First-principles data

Mn1 Te6 V5 (P-31m) was studied in r2SCAN+rVV10 (remark: the magnetic order is undecided), where its magnetization M equals 0.2 μB/atom.

Within r2SCAN+rVV10, Al2 F8 O2 (P-1) is found to have a magnetization M of 0.0 μB/atom.

Mg1 Ru2 Te5 (Pnnm) was studied in r2SCAN+rVV10, where its magnetization M equals 0.0 μB/atom.

Within r²SCAN, Fe3 Ga5 O12 (P-3m1) is found to have a magnetization M of 0.0 μB/atom.

Within r²SCAN, terbium(III) hydride (P2_13) (remark: 4f moments left out) is found to have a magnetization M of 0.0 μB/atom.

Au1 Bi4 Ni1 Sn2 (R-3m) was studied in r2SCAN+rVV10, where its magnetization M equals 0.0 μB/atom.

La3 Mo1 S6 (P2/m) was studied in r2SCAN+rVV10, where its magnetization M equals 0.0 μB/atom.

Within r²SCAN, Al1 Ir1 Mn4 (Amm2) is found to have a magnetization M of 0.0 μB/atom.

Si1 Ti2 Zn3 (Pmma) was studied in r²SCAN (remark: the magnetic order is undecided), where its magnetization M equals 0.0 μB/atom.

Within r²SCAN, La11CoNiSb10Te (P1) (remark: the magnetic order is undecided) is found to have a magnetization M of 0.1 μB/atom.

Within r²SCAN, Ge1 Mn1 N5 Si2 (P2_1/c) is found to have a magnetization M of 0.0 μB/atom.

Mo1 O4 Sb1 (P-42_1m) was studied in HSE, where its magnetization M equals 0.0 μB/atom.

Within r²SCAN, La2 Mg3 N4 (P6_3/mmc) is found to have a magnetization M of 0.0 μB/atom.

Within r2SCAN+U, Cu1 La2 Ni1 O5 (C2/m) is found to have a magnetization M of 0.0 μB/atom.

Ag1 Cr1 O4 V1 (P1) was studied in r2SCAN+U, where its magnetization M equals 0.0 μB/atom.

Within r²SCAN, Si3 V1 W4 (I4/mcm) is found to have a magnetization M of 0.0 μB/atom.

Within r²SCAN, Fe2 Nb1 Rh3 (P-4m2) (remark: the magnetic order is undecided) is found to have a magnetization M of 1.0 μB/atom.

Within r²SCAN, Al1 Ba1 Sn3 (P-6m2) is found to have a magnetization M of 0.0 μB/atom.

Al1 Cu1 In1 Te4 (P-3m1) was studied in r2SCAN+rVV10, where its magnetization M equals 0.0 μB/atom.

Within r²SCAN, Ga1 Mo16 S32 V3 (P-43m) is found to have a magnetization M of 0.2 μB/atom.

Within HSE, chalcopyrite LiGaTe2 (I-42d) is found to have a magnetization M of 0.0 μB/atom.

Cu2 Ni1 O5 W1 (P4/nmm) was studied in r2SCAN+U, where its magnetization M equals 0.0 μB/atom.

Within r²SCAN, Co1 Ni6 Pd1 (Fm-3m) is found to have a magnetization M of 0.8 μB/atom.

Mg5 O6 V1 (P4/mmm) was studied in r2SCAN+U, where its magnetization M equals 0.0 μB/atom.